We ran PET-OMat-S (machine-learned potential) on AgY in Cmcm (remark: without LO-TO splitting) and found that its highest Γ-point phonon frequency is 138 cm^-1.
We ran PET-MAD-S 1.6 (machine-learned potential) on LuLiH4 in I41/a (remark: without LO-TO splitting) and found that its highest Γ-point phonon frequency is 1403 cm^-1.
When BiLi3Se4 in Cmmm is calculated with PET-OMAD-S (machine-learned potential) (remark: without LO-TO splitting), the highest Γ-point phonon frequency is 314 cm^-1.
When Bi3Ag4Cd4Sb in I4mm is calculated with PET-OMAD-S (machine-learned potential) (remark: without LO-TO splitting), the highest Γ-point phonon frequency is 130 cm^-1.
We ran PBEsol on ordered In0.25Al0.75N in Pm (+3% biaxial strain in the (001) plane, other dimensions held) (remark: without LO-TO splitting) and found that its highest Γ-point phonon frequency is 714 cm^-1.
When Pt7Co2 in P-31m is calculated with PET-OMat-S (machine-learned potential) (remark: without LO-TO splitting), the highest Γ-point phonon frequency is 202 cm^-1.
When AlPtLa in C2/m is calculated with MACE-MPA-0 (machine-learned potential) (remark: without LO-TO splitting), the highest Γ-point phonon frequency is 310 cm^-1.
We ran MACE-MPA-0 (machine-learned potential) on NbTlBa2O6 in Fm-3m (remark: without LO-TO splitting) and found that its highest Γ-point phonon frequency is 711 cm^-1.
We ran PET-OMAD-S (machine-learned potential) on Ga2GeTe4 in I-4m2 (remark: without LO-TO splitting) and found that its highest Γ-point phonon frequency is 192 cm^-1.
We ran PBEsol on GaCoPt in C2/m (remark: without LO-TO splitting) and found that its highest Γ-point phonon frequency is 237 cm^-1.
We ran HSE06 on Sc2NiCu2 in I4/mmm (remark: without LO-TO splitting) and found that its highest Γ-point phonon frequency is 279 cm^-1.
When NiRu4Ge5 in C2/m is calculated with PBEsol (remark: without LO-TO splitting), the highest Γ-point phonon frequency is 230 cm^-1.
We ran HSE06 on Au5W in Cmmm (remark: without LO-TO splitting) and found that its highest Γ-point phonon frequency is 148 cm^-1.
When Ge2Bi2Se5 in Cm is calculated with MACE-MPA-0 (machine-learned potential) (remark: without LO-TO splitting), the highest Γ-point phonon frequency is 180 cm^-1.
When ZrSnGe2O8 in P-42m is calculated with MACE-MPA-0 (machine-learned potential) (remark: without LO-TO splitting), the highest Γ-point phonon frequency is 780 cm^-1.
We ran r2SCAN on Pd2TeSe6 in P-31m (remark: without LO-TO splitting) and found that its highest Γ-point phonon frequency is 213 cm^-1.
When Sc2Zn2S2Se3 in P-3m1 is calculated with PET-MAD-S 1.6+D3(BJ) (machine-learned potential) (remark: without LO-TO splitting), the highest Γ-point phonon frequency is 467 cm^-1.
When Ru2NbTi3 in P4/mmm is calculated with PBEsol (remark: without LO-TO splitting), the highest Γ-point phonon frequency is 344 cm^-1.
We ran PBEsol on Sc3Sb2Te in P-3m1 (remark: without LO-TO splitting) and found that its highest Γ-point phonon frequency is 227 cm^-1.
We ran PBEsol on HfZnO3 in R3c (remark: without LO-TO splitting) and found that its highest Γ-point phonon frequency is 757 cm^-1.
We ran EAM (force field) on Ni3Pd4Co2 in C2/m (remark: without LO-TO splitting) and found that its highest Γ-point phonon frequency is 248 cm^-1.
We ran optB88-vdW on rock-salt HfC in Fm-3m (remark: without LO-TO splitting) and found that its highest Γ-point phonon frequency is 421 cm^-1.
We ran LDA on BaO4 in P2/m (remark: without LO-TO splitting) and found that its highest Γ-point phonon frequency is 1215 cm^-1.
We ran SevenNet-l3i5 (machine-learned potential) on Sr2ScO3F in P4/nmm (remark: without LO-TO splitting) and found that its highest Γ-point phonon frequency is 618 cm^-1.